DFT results

## substitutional O at the Co site 3.0 Å below the Co/Si-terminated CoSi(100) surface, O displaced from the lattice site after relaxation
rev-vdW-DF2 results
remark: run without spin, though it may be magnetic
vertical offset of O above the highest atoms of the clean substrate: -1.96 Å
distance of O from the ideal lattice position: 1.21 Å
distance from the oxygen atom to its nearest silicon neighbor: 1.77 Å
distance from the oxygen atom to its nearest cobalt neighbor: 1.95 Å
QTAIM charge of O: -1.51 e
maximum relaxation distance of any host atom: 0.23 Å

## one oxygen atom incorporated on the nickel sublattice of NiAl at 4.2 Å below the Al/Ni-terminated (110) face, O displaced from the lattice site after relaxation
rev-vdW-DF2 results
vertical offset of O above the highest atoms of the clean substrate: -4.17 Å
distance of O from the ideal lattice position: 1.18 Å
distance from the oxygen atom to its nearest aluminum neighbor: 1.99 Å
distance from the oxygen atom to its nearest nickel neighbor: 2.00 Å
QTAIM charge of O: -1.70 e
maximum relaxation distance of any host atom: 0.30 Å

## transition state for diffusion of O into the Si-terminated C54-TiSi2(111) surface, axes a < b < c, the most weakly bound atom of an adsorbed layer of 4.4 O atoms/nm² (3 per cell), with the others left on the surface, between its most stable site on the surface and that up to 2.15 Å deep
rev-vdW-DF2 results
remark: the clean surface is partly reconstructed
vertical offset of O above the highest atoms of the clean substrate: -0.77 Å
distance from the oxygen atom to its nearest silicon neighbor: 1.71 Å
distance from the oxygen atom to its nearest titanium neighbor: 1.91 Å
minimum separation between this O and the remaining O adatoms: 2.51 Å
QTAIM charge of O: -1.47 e

## Si-terminated CoSi$_2$(111) surface with one Si atom at 6.1 Å depth replaced by O, O displaced from the lattice site after relaxation
rev-vdW-DF2 results
remark: in this small cell a structure with slid planes lies lower
vertical offset of O above the highest atoms of the clean substrate: -5.42 Å
distance of O from the ideal lattice position: 1.06 Å
distance from the oxygen atom to its nearest silicon neighbor: 1.68 Å
distance from the oxygen atom to its nearest cobalt neighbor: 1.97 Å
QTAIM charge of O: -1.33 e
maximum relaxation distance of any host atom: 0.19 Å

## subsurface interstitial O under the ferromagnetic Co(0001) surface, O in its lowest-energy position at depths up to 2.15 Å, 2.1 atoms nm⁻²
rev-vdW-DF2 results
vertical offset of O above the highest atoms of the clean substrate: -0.67 Å
distance from the oxygen atom to its nearest cobalt neighbor: 1.85 Å
QTAIM charge of O: -1.07 e
change in the slab's magnetic moment: 0.3 μB

## subsurface interstitial O in stepped Ru(10$\bar{1}$5), O: 1.0 at./nm², strongest-binding site 2.15–4.3 Å deep
rev-vdW-DF2 results
vertical offset of O above the highest atoms of the clean substrate: -3.38 Å
distance from the oxygen atom to its nearest ruthenium neighbor: 1.88 Å
QTAIM charge of O: -0.92 e

## O_Al point defect in the uppermost plane of the Al-terminated (110) facet of γ-TiAl, orientation in four-atom-cell notation, O does not stay on the site upon relaxation
rev-vdW-DF2 results
vertical offset of O above the highest atoms of the clean substrate: 0.16 Å
distance of O from the ideal lattice position: 1.44 Å
distance from the oxygen atom to its nearest aluminum neighbor: 1.83 Å
distance from the oxygen atom to its nearest titanium neighbor: 1.96 Å
QTAIM charge of O: -1.40 e
maximum relaxation distance of any host atom: 0.59 Å

## O in place of one Si atom 1.9 Å below the Si-terminated TaSi2(10-12) surface, O relaxes off the site
rev-vdW-DF2 results
vertical offset of O above the highest atoms of the clean substrate: -0.25 Å
distance of O from the ideal lattice position: 1.89 Å
distance from the oxygen atom to its nearest silicon neighbor: 1.79 Å
distance from the oxygen atom to its nearest tantalum neighbor: 1.99 Å
QTAIM charge of O: -1.38 e
maximum relaxation distance of any host atom: 0.29 Å